1. lone Cu atom on a substrate-free pristine GaSe single layer, TS for passing through the sheet: r²SCAN+rVV10 (remark: the spin state depends on the k-mesh) Hirshfeld moment on Cu 0.11 Bohr magnetons, total magnetization 1 Bohr magnetons
2. one Cu atom on a perfect, vacancy-free 1T-PtS2 ML sheet (freestanding), as adsorbed: r²SCAN+rVV10 (remark: the spin state depends on the k-mesh) Hirshfeld moment on Cu 0.07 Bohr magnetons, total magnetization 1 Bohr magnetons
3. Cu adatom on free-standing graphene with a hexavacancy (one six-membered ring missing) whose 6 rim atoms are replaced by O, TS for passing through the sheet: r²SCAN+rVV10 (remark: the spin state depends on the k-mesh) Hirshfeld moment on Cu 0.49 Bohr magnetons, total magnetization 0.76 Bohr magnetons